{"compound": "wurtzite GaN", "space_group": "P63mc", "system": "Zn on Ga's site next to Zn on Ga's site, charge -1, spin 1/2, about Cs symmetry, nucleus: Ga with 4 N at 1.92 to 1.96 Å, 3.69 Å from the atom with the most spin, mean of 2 alike", "method": "r²SCAN on HSE06 geometries", "remark": "the isotropic part lacks core polarization; in a test radical the isotropic part was over 25% off the all-electron value", "⁶⁹Ga isotropic hyperfine coupling [MHz]": -23.4, "⁶⁹Ga anisotropic hyperfine parameter b (A∥ = a + 2b) [MHz]": 0.49}